First-principles data

crystal & symmetry & system & theory & remark & result \\
\hline
trigonal InGa$_{3}$Al$_{2}$N$_{6}$ & P3m1 & C on the N site (site 4 of 6), with 16.7% carbon & SCAN & - & computed HOMO-LUMO energy gap ΔE$_{HL}$ 0.000 eV \\
Sn2S3Se & P3m1 & F substituting for S (site 6 of 6), 1 in 18 & PBE0 & - & computed HOMO-LUMO energy gap ΔE$_{HL}$ 0.000 eV \\
tetragonal HfTiO$_{4}$ & I$\bar{4}$m2 & neutral Ti vacancy, 30 atoms per supercell & B3LYP & - & computed HOMO-LUMO energy gap ΔE$_{HL}$ 2.795 eV \\
trigonal In$_{3}$GaAl$_{2}$As$_{6}$ & P3m1 & - & PBEsol & - & computed HOMO-LUMO energy gap ΔE$_{HL}$ 0.024 eV \\
tetragonal GeSc$_{2}$Te$_{4}$ & I$\bar{4}$m2 & Al on the Ge site, substituted fraction x = 1/5 & PBEsol & - & computed HOMO-LUMO energy gap ΔE$_{HL}$ 0.000 eV \\
SnSi5Ge6 & Pm & P substituting for Ge (site 1 of 6), 1 in 12 & GFN1-xTB (tight binding) & - & computed HOMO-LUMO energy gap ΔE$_{HL}$ 0.000 eV \\
triclinic Ge$_{4}$Si & P$\bar{1}$ & - & BLYP & - & computed HOMO-LUMO energy gap ΔE$_{HL}$ 0.023 eV \\
triclinic Sb$_{4}$Se$_{3}$Te$_{3}$ & P$\bar{1}$ & neutral Se-on-Te antisite defect (6-fold site), 30 atoms per supercell & PBEsol & - & computed HOMO-LUMO energy gap ΔE$_{HL}$ 0.062 eV \\
monoclinic In$_{3}$Al$_{2}$AsSb$_{4}$ & Cm & Cd on the In site (site 2 of 3), substituted fraction x = 1/9 & PBE & - & computed HOMO-LUMO energy gap ΔE$_{HL}$ 0.000 eV \\
willemite-II Si$_{3}$N$_{4}$ & - & C on the N site, with 6.25% carbon & PBE0 & - & computed HOMO-LUMO energy gap ΔE$_{HL}$ 3.204 eV; cell spin magnetic moment 1 μB; maximum local spin moment 0.382 μB \\
triclinic Ge$_{5}$Si$_{7}$ & P1 & neutral Ge vacancy (site 5 of 5), 24 atoms per supercell & r2SCAN & - & computed HOMO-LUMO energy gap ΔE$_{HL}$ 0.000 eV \\
hexagonal KHgAs & P6$_{3}$/mmc & neutral As vacancy, 24 atoms per supercell & mBJ & doubtful: the moment doesn't fit the electron count, so bands are partly filled on this k-mesh & computed HOMO-LUMO energy gap ΔE$_{HL}$ 0.000 eV \\
trigonal Sn$_{3}$Ge$_{5}$Si$_{4}$ & P3m1 & Al on the Sn site (next to 3 Ge and 1 Si), with 16.7% aluminum & LDA & - & computed HOMO-LUMO energy gap ΔE$_{HL}$ 0.000 eV \\
InAlSe3 & R3c & neutral In vacancy, 30-atom cell & PBE & - & computed HOMO-LUMO energy gap ΔE$_{HL}$ 0.000 eV \\
rhombohedral InAlPSb & R3m & neutral P vacancy, 28 atoms per supercell & LDA & - & computed HOMO-LUMO energy gap ΔE$_{HL}$ 0.000 eV \\
trigonal BaSn$_{2}$ & P$\bar{3}$m1 & Cs on the Ba site, with 16.7% cesium & WC & - & computed HOMO-LUMO energy gap ΔE$_{HL}$ 0.000 eV \\